We ran GGA-PBEsol on Fe4Pt4Ni3Pd in P1 and found that its D(E) averaged from about 0.4 eV below to about 0.4 eV above E_F is 0.970 states/eV per atom, its spin polarisation near the Fermi level is -50.10 % and its maximum atom-resolved spin moment is 2.981 μB.
When ordered Hf0.5Ti0.5O2 (110) in I41md (4.7 Å slab) is calculated with GGA-PBEsol, the computed smallest valence-to-conduction band gap at the same k-point is 3.855 eV.
When HfWO4 in Cmmm is calculated with GGA-PBEsol, the mean atomic volume is 11.8 Å³/atom.
We ran GGA-PBEsol on In5N2As3 (11-20) in R3m (4.0 Å slab) and found that its nearest-neighbor distance averaged over all atoms is 2.275 Å, its slab thickness between the outermost nuclei is 3.115 Å and its minimum distance between any two atoms is 2.066 Å.
When a (110) slab of Si2N2O (disilicon dinitride oxide) (ca. 9 Å thick, outermost nitrogen exchanged for phosphorus) is calculated with GGA-PBE, the E_vac − E_CBM is 3.85 eV.
We ran GGA-PBE on Ti2Fe3Ga in P63/mmc (remark: doubtful) and found that its lattice constant a is 4.830 Å, its length of lattice vector c is 7.881 Å, its D_calc is 6.946 g cm⁻³, its nearest-neighbor distance averaged over all atoms is 2.504 Å and its mean bond length at the Fe site for 12-fold coordination is 2.623 Å.
When a (100) slab of GeO2 (germanium oxide) (approximately 11 Å thick) is calculated with GGA-PBEsol, the lattice constant a is 2.887 Å, the unit-cell parameter b is 4.426 Å, the nearest-neighbor distance averaged over all atoms is 1.858 Å and the geometric thickness (center to center of the outermost atoms) is 10.79 Å.
When the (110) surface of PbSn4Se5 in I4/mmm (9.0 Å film) is calculated with GGA-PBEsol (remark: doubtful), the surface energy σ is 0.25 J m⁻².
When a Pb substitutional on Bi (Pb_{Bi}) (site 1 of 3) in a sheet of Bi3SbTe6 (1/6 substitution) is calculated with PBEsol+D3(BJ) (remark: doubtful: it includes the strain energy of another functional's geometry), the ΔE_sub is 0.45 eV.
When a W substitutional on Ta (W_{Ta}) in ordered K0.5Na0.5TaO3 in P4/mmm (1/6 substitution) is calculated with GGA-PBE, the ΔE_sub is 2.85 eV.
When a neutral Ge vacancy (V_{Ge}) (site 4 of 5) in ordered Ge0.875Si0.125 in Cmm2 (Ge-rich case, periodic cell with 32 atoms) is calculated with optB88-vdW (remark: doubtful: it includes the strain energy of another functional's geometry), the formation enthalpy is 1.52 eV.
We ran GGA-PBE on CaGa (100) in Cmcm (5.9 Å slab) and found that its work function Φ is 3.00 eV.
When In2AlP2Sb (100) in I4mm (3.7 Å slab) is calculated with GGA-PBE, the work function Φ is 3.67 eV.
When MgGaN (100) in P4/nmm (4.8 Å slab) is calculated with GGA-PBEsol, the nearest-neighbor distance averaged over all atoms is 1.914 Å, the slab thickness between the outermost nuclei is 3.788 Å and the minimum distance between any two atoms is 1.805 Å.
When HfGeN2O in Cc is calculated with GGA-PBE, the computed smallest valence-to-conduction band gap at the same k-point is 3.340 eV.
We ran PBE+D3(BJ) on ordered In0.5Al0.5P0.5As0.5 (11-20) in R3m (8.2 Å slab) (remark: doubtful: it includes the strain energy of another functional's geometry) and found that its surface energy σ is 0.74 J m⁻².